DFT results

compound  system  functional  remark  IAO partial charge on Zn in the ground state [e]
amorphous SiO2 on an amorphous InGaZnO4 substrate  Zn atom (bonded to 4 O at 1.95 to 2.09 Å; 6.3 Å into the amorphous InGaZnO4 from the interface) in a stack  HSE06  one small model of the interface  1.52
amorphous Al2O3 on amorphous InGaZn4O7  Zn atom (bonded to 3 O at 1.86 to 1.93 Å; 3.3 Å from the defect's centre; 1.6 Å into the amorphous InGaZn4O7 from the interface) at an O vacancy with 2 N in place of 2 O beside it (charge 0; 1.3 Å into the amorphous Al2O3 from the interface) in a stack  HSE06  one small model of the interface; includes a wider rearrangement of the stack; atoms move off their sites  1.47
amorphous Al2O3 on an amorphous In3GaZn2O8 substrate  Zn atom (bonded to 4 O at 1.92 to 2.07 Å; 0.8 Å into the amorphous In3GaZn2O8 from the interface) in a stack  HSE06  one small model of the interface  1.53